Calculated properties

conversion of the ring species cyclo[C(CHCH)CH(O)CHCHCHCH]* to cyclo[C(CHC)CH(O)CHCHCHCH]* with release of H* onto Ru(101̄1)
functional: rev-vdW-DF2
breaking C-H bond distance at the TS: 1.51 angstrom
magnitude of the imaginary frequency at the transition state in the rigid-slab approximation: 783 1/cm
net atomic Bader charges summed over the adsorbate in the transition state: -1.38 e
ΔZPE‡ (forward): -0.11 eV